crystal  system  functional  remark  result
SiH2Cl2 on Si(100)-(2×1) where every dimer carries one OH on one atom and one H on the other, the OH always on the same side of the row  molecular adsorption, coverage 0.85 nm⁻²  CCSD(T)-corrected RPA+rSE//r2SCAN+rVV10  not checked against measurements  adsorption energy (negative if bound) -0.44 eV
homonuclear pair of neutral chromium atoms in isolation  head-on impact, CM-frame energies, lowest electronic state obtained  scalar-relativistic PBE0  not checked against measurements  distance of closest approach (at 1 eV) 1.624 Å; distance of closest approach (at 3 eV) 1.438 Å; distance of closest approach (at 10 eV) 1.248 Å; distance of closest approach (at 30 eV) 1.077 Å; distance of closest approach (at 100 eV) 0.871 Å; distance of closest approach (at 300 eV) 0.686 Å
homoepitaxial Mo adatom at a close-packed step of Mo(110), Ru solute atoms sitting in every other site of the step edge  -  transition-state theory on RPBE with r2SCAN+rVV10's prefactor  the same calculation in r2SCAN+rVV10 missed its lab check on barriers; the added element's arrangement is assumed  rate per path of descending the step by a hop (25 °C) 2.9e-06 s⁻¹; rate per path of descending the step by a hop (100 °C) 0.012 s⁻¹; rate per path of descending the step by a hop (250 °C) 150 s⁻¹; rate per path of descending the step by a hop (400 °C) 27000 s⁻¹
amorphous InGaZnO4 (cooled at 3 K/ps)  In atom (bonded to 6 O; 3.66 Å from the defect) at interstitial H (charge -1; as H on metal; nearest metals Zn at 1.8 Å, In at 2.0 Å, Zn at 2.1 Å, Ga at 3.1 Å and Ga at 3.4 Å)  HSE06 on r2SCAN geometries  such values missed their lab check, which had only other elements; a learned potential made the glass; usually not the lowest form at this charge; includes a lasting rearrangement of the glass  quadrupole coupling C_Q of ¹¹⁵In -241 MHz